Computed values

formula & space group & case & functional & remark & hole effective mass mh* harmonically averaged over directions [mₑ] \\
\hline
ordered GaTe0.25Se0.25S0.5 & P3m1, trigonal & 1/1 superlattice & GLLB-SC & - & 0.273 \\
delafossite silver aluminium oxide & R-3m, rhombohedral & - & BLYP & doubtful & 1.046 \\
LiLuPdGe & F-43m & - & LDA & - & 0.219 \\
ordered Ba0.5Sr0.5C2 & Cm, monoclinic & 1/1 superlattice & rSCAN & doubtful & 2.825 \\
SnSeS & Pc, monoclinic & 2/2 superlattice & mBJ & doubtful & 1.197 \\
SnPtSSe3 & Cm & - & r2SCAN+D3(BJ) & - & 0.395 \\
CsSrSb & P4/nmm, tetragonal & - & PBEsol & doubtful & 0.946 \\
ordered Sc0.5Al0.25Ga0.25N & Pm, monoclinic & 1/1 superlattice & TASK & - & 1.452 \\